{"compound": "entrance-channel complex of the gas-phase Hf(CH3)3F + Al(CH3)3 → Hf(CH3)4 + Al(CH3)2F exchange reaction", "system": "in the singlet electronic state", "method": "ωB97X-D3(BJ)", "Hf-F internuclear distance for the bond broken in going from reactants to products [Å]": 1.92, "Mayer bond order of the reaction's scissile Hf–F bond": 1.03, "Al-C internuclear distance for the bond broken in going from reactants to products [Å]": 2.05, "Mayer bond order of the reaction's scissile Al–C bond": 0.73, "d(Hf–C) for the bond formed by the reaction [Å]": 2.57, "Hf–C Mayer BO (bond made in the reaction)": 0.39}